With PBE0-D3(BJ) on r2SCAN+rVV10 geometries, we obtain for the reaction Si-O + HCl → Si-Cl + H-O of one molecule with one Si-O bond in amorphous Hf2Si2O5N2 (at one 1.6 Å bond picked for a low transition state and for a low product, with the attacked Si bonded to 3 O and 1 N, and the leaving O to 1 Si and 1 Hf at an angle of 137° to the bond) (remark: the same calculation in r2SCAN+rVV10 missed its lab check on reaction energies; a learned potential made the glass; other bonds change too; the search is unsure in glasses with a metal; the attacked bond doesn't fully break) a reaction energy (from the free gas and the empty glass, negative if favourable) of -0.20 eV.

Calculations on substitutional aluminum at the Hf site in the 180° polarization domain wall lying on (010) in Pca2_1 Hf0.5Zr0.5O2 (with the tetragonal pattern kept and the polar layers in register, cations ordered in planes that alternate along c, at -2% biaxial strain across the polar axis, charge -1, defect at (0, 0, 0) of the non-polar parent's cell, one defect per 53 Å² of wall) with PBEsol on r2SCAN+rVV10 geometries (remark: not checked against measurements; uncorrected for its images' field, which can attract the wall) yield a size of its energy difference between the two domains of 0.006 eV.

With LAK on r2SCAN geometries, we obtain for an In atom (neighbours O at 2.09, 2.12, 2.12, 2.20, 2.22 and 2.62 Å; nearest metal Ga at 2.93 Å; 3.94 Å from the defect) at an O vacancy with one H 3.3 Å away (charge 0; as H on metal; the missing O was bonded to 3 Ga; the metals nearest to the vacant site are Ga at 1.4 Å, Ga at 1.8 Å, Ga at 2.2 Å, Ga at 3.2 Å and Ga at 3.6 Å) in amorphous In-Ga-O with In:Ga = 1:5 (remark: a learned potential made the glass; this form is never the stable one in HSE06) a net s spin on the atom (in its PAW sphere) of 0.001 electrons, a net p spin on the atom (in its PAW sphere) of 0.000 electrons and a net d spin on the atom (in its PAW sphere) of 0.000 electrons.

With HSE06-D3(BJ)//r2SCAN+rVV10, we obtain for the etch step (*O)2Si(OH)2 + H2O(g) → (*O)Si(OH)3 + *OH (H2O breaking the Si-O back bond, with a neighbouring group of the surface as the proton's relay; once the site has reacted with 1 H2O) on amorphous Si2N2O with 1.7 NH2, 3.4 OH and 3.4 NH per nm² (at the Si that starts bonded to O at 1.60, O at 1.63, O at 1.63 and O at 1.63 Å, whose 1.63 Å bond breaks, 1.18 nm² cell) (remark: not checked against measurements; one patch of a glass that a learned potential made; one site of one small amorphous model; the surface is metastable, as it has a lower form) an adsorption energy before reaction (negative if bound) of -0.75 eV and a reaction energy (from the separated reactants to the product, at the best site found) of -0.96 eV.

Calculations on the reaction Rh(acac)(cod)* → Rh(cyclo[CCH2CH2CHCHCH2CH2CH])(acac)* + H* on Rh(211) precovered with 11.2 H per nm² (1.78 nm² cell, acac: acetylacetonate, cod: 1,5-cyclooctadiene) with harmonic transition-state theory on RPBE//rev-vdW-DF2 (remark: may be too fast, as any rise to the separated fragments isn't counted; the reactant is unbound in this method, so this means little) yield a log10 of the forward rate constant in s⁻¹ (200 °C) of 13.0, a log10 of the forward rate constant in s⁻¹ (300 °C) of 13.1 and a log10 of the forward rate constant in s⁻¹ (400 °C) of 13.1.

With r2SCAN ΔSCF, we obtain for a complex of Hf-site Sr and Hf-site Y (SrHf–YHf) in HfO4Zr (Pc) (polar orthorhombic phase, Hf and Zr in alternate (001) planes, charge -1, atom: O with 1 O at 1.49 Å, 1 Zr at 2.14 Å, 1 Y at 2.24 Å and 1 Sr at 2.48 Å, 2.2 Å from the defect) (remark: such values missed their lab check) an initial-state part of the O 1s shift (relative to the same site in the perfect crystal) of 2.77 eV.

Calculations on an O vacancy near the interface of amorphous ZrO2 on amorphous Al2O3 (3.2 Å into the amorphous ZrO2 from interface 1, at a site bonded to 3 Zr) with HISS (remark: one site in one model; the glass itself may hold the carrier; a lower structure may be missing; the same calculation in HSE06 missed its lab check) yield a transition level above valence band of amorphous ZrO2 (+2/0) of 5.04 eV.

Calculations on Si-site Be (BeSi) in 3C-CSi (3C polytype, charge 0, spin 1, about C2v symmetry, nucleus: C with 3 Si at 1.87 Å and 1 Be at 2.11 Å, with the most spin, mean of 2 alike) with HSE06 yield a principal ¹³C hyperfine value (smallest in size) of 6.15 MHz, a principal ¹³C hyperfine value (middle in size) of 8.60 MHz, a principal ¹³C hyperfine value (largest in size) of 73.4 MHz and a core-polarization part of the isotropic ¹³C hyperfine coupling of -26.2 MHz.

With RPBE on rescaled r2SCAN geometries, we obtain for an added oxygen atom in amorphous W2N (in one cell, at the highest saddle of the easiest endless path, with nearby atoms W 1.96, W 2.03, W 2.05 Å away, without zero-point energy) (remark: not checked against measurements; a cell of the glass isn't fully settled; the settled glass's own saddles weren't calculated, which makes the barrier unsure; a most stable site has a host atom moved to another place, and a lower one may have been missed; one hop may have a higher saddle; for H in metallic glasses such barriers are mostly above the measured ones; a learned potential made the glass) an activation energy of diffusion of 2.03 eV.

Calculations on the recoil ejection of Ru from the surface of initially bare Ru(0001), then modified (added O: 5.3 per nm²) (kick along the outward normal to the Ru atom, which has 9 Ru-Ru and 2 Ru-O bonds to the surface and lies 1.21 Å below the highest atom, 0.76 nm² cell at 0 K) with r2SCAN molecular dynamics (remark: not checked against measurements) yield an outward kinetic energy left to the Ru once it has escaped (estimated after a recoil of 11.19 eV) of 0.17 eV and an outward kinetic energy left to the Ru once it has escaped (estimated after a recoil of 12.51 eV) of 2.05 eV.

Calculations on C_Si near the 4H-SiC(11-20)/SiO2 interface (0.6 Å into the amorphous SiO2 from interface 2, at a site bonded to 1 C + 3 O) with TASK (remark: one site in one model; a metastable level in HSE06; the same calculation in HSE06 missed its lab check) yield a transition level above valence band of 4H-SiC (+2/+1) of 0.09 eV and a transition level above valence band of 4H-SiC (+1/0) of 0.06 eV.

Calculations on an In atom (neighbours O at 2.05, 2.11, 2.13, 2.14 and 2.23 Å; nearest metal Zn at 2.94 Å; 4.37 Å from the defect) at an O vacancy holding one H (charge 0; as H on metal; the missing O was bonded to 2 In, 1 Ga and 1 Zn; nearest metals In at 1.9 Å, In at 2.5 Å, Zn at 2.6 Å, Ga at 2.9 Å and Zn at 3.4 Å) in amorphous InGaZnO4 with a low mass density of 4.75 g cm⁻³ with LAK on r2SCAN geometries (remark: not checked against measurements; a learned potential made the glass; it may ionize in a larger cell; the isotropic part lacks core polarization; this form is never the stable one in HSE06) yield an isotropic ¹¹⁵In hyperfine coupling of 114 MHz, a principal ¹¹⁵In hyperfine value (smallest in size) of 113 MHz, a principal ¹¹⁵In hyperfine value (middle in size) of 114 MHz and a principal ¹¹⁵In hyperfine value (largest in size) of 115 MHz.